ordered Ga$_{0.5}$Al$_{0.5}$As (#8), Zn$_\text{Ga}$ defect (site 2 of 2), 1/9 substitution | DFT-PBEsol | theoretical maximum gap around the Fermi energy: 1.044 eV | theoretical highest occupied to lowest unoccupied eigenvalue gap: 0.000 eV
ordered Sc$_{0.25}$Al$_{0.75}$N (#221), Al$_\text{Sc}$ (q = 0) defect, 32-atom host supercell | DFT (LDA) | theoretical maximum gap around the Fermi energy: 2.377 eV | theoretical highest occupied to lowest unoccupied eigenvalue gap: 2.377 eV
ordered WS$_{1.5}$Se$_{0.5}$ (#156), H$_\text{i}$ (q = 0) defect, 24-atom host supercell | PBE+rVV10L | theoretical maximum gap around the Fermi energy: 0.488 eV | theoretical highest occupied to lowest unoccupied eigenvalue gap: 0.000 eV
HfZrO4 (Pc), neutral Zr-on-Hf antisite, 24-atom cell | DFT-r2SCAN | theoretical maximum gap around the Fermi energy: 4.494 eV | theoretical highest occupied to lowest unoccupied eigenvalue gap: 4.494 eV
Cl3 Ti1, Sn$_\text{Ti}$ defect in a sheet, 1/8 substitution | DFT-PBE | theoretical maximum gap around the Fermi energy: 1.175 eV | theoretical highest occupied to lowest unoccupied eigenvalue gap: 0.067 eV
ordered ScIn$_{0.5}$Ga$_{0.5}$O$_3$ (#8), V$_\text{O}$ (q = 0) defect (next to 2 Ga), 30-atom host supercell | DFT-r2SCAN | theoretical maximum gap around the Fermi energy: 2.966 eV | theoretical highest occupied to lowest unoccupied eigenvalue gap: 2.966 eV
Al3 Ga2 N6 Sc1 (#12) | DFT-PBE | theoretical maximum gap around the Fermi energy: 2.786 eV | theoretical highest occupied to lowest unoccupied eigenvalue gap: 2.786 eV
Al2 La1 O6 Y1 (#155) | HSE06@PBE | theoretical maximum gap around the Fermi energy: 6.688 eV | theoretical highest occupied to lowest unoccupied eigenvalue gap: 6.688 eV